Calculated properties

LiScZr₂O₆ (Pmn2₁, orthorhombic), ion: Li, by: vacancy, directions: 1
functional: a learned potential (on structures that it relaxed and DFT didn't)
MLIP migration energy for vacancy-mediated Li diffusion along the most favorable pathway: 1.04 eV

YC₆Te₂ (P-3m1, trigonal)
functional: r2SCAN+rVV10
heat of formation: -0.4 eV/atom

Ti3MoB6 (Amm2)
functional: r²SCAN
calculated density: 5.49 g/cm³
signed distance to the hull of all other phases (positive above): 11 meV/atom
crystal binding energy relative to isolated atoms: 6.69 eV/atom
total DOS at the Fermi energy: 0.10 per eV per atom

cubic cesium cadmium tribromide
functional: HSEsol
magnetic moment: 0.0 μB/atom

K₂CoS₂ (Ibam, orthorhombic)
functional: r2SCAN+rVV10
calculated density: 2.67 g/cm³
signed distance to the hull of all other phases (positive above): -35 meV/atom
crystal binding energy relative to isolated atoms: 3.65 eV/atom

KReO4 (I41/a)
functional: GGA-PBE
calculated density: 4.36 g/cm³
signed distance to the hull of all other phases (positive above): -212 meV/atom
crystal binding energy relative to isolated atoms: 5.48 eV/atom
experiment: density 4.68 g/cm³ (tetragonal)

D022 vanadium trialuminide(100) slab (I4/mmm, tetragonal)
functional: r²SCAN
surface energy σ: 2.1 J/m²

Na₃La₃SnGe₂ (P-62m, hexagonal)
functional: r²SCAN
mean atomic volume: 28 A^3/atom

Zr₃Os₃Ge₂B (P-62m, hexagonal)
functional: r²SCAN
mean atomic volume: 15 A^3/atom

Tl₂PrAg₃Te₄ (Pnma, orthorhombic)
functional: r2SCAN+rVV10
remark: 4f moments left out
magnetic moment: 0.0 μB/atom

Mg₃Ag₄Zn (I4/mmm, tetragonal)
functional: r²SCAN
mean atomic volume: 17 A^3/atom

ScGa (Cmcm, orthorhombic)
functional: r²SCAN
bulk modulus: 83 GPa